According to HSE06+rVV10 on r2SCAN+rVV10 geometries, single Au atom on free-standing pristine h-BN monolayer (remark: not checked against measurements) has an activation energy for penetration of the sheet from the site where it lands of 8.59 eV.
At the a collision-limit estimate on CCSD(T)//PBE0-D3(BJ) level, the gas-phase reaction ScCl → Sc + Cl (remark: not checked against measurements; a ground state's spin is unsure; the program warned about an electronic state) shows a log10 of the upper limit to the high-pressure-limit rate constant (s⁻¹) at 200 °C of -32.9, a log10 of the upper limit to the high-pressure-limit rate constant (s⁻¹) at 300 °C of -24.5 and a log10 of the upper limit to the high-pressure-limit rate constant (s⁻¹) at 400 °C of -18.5.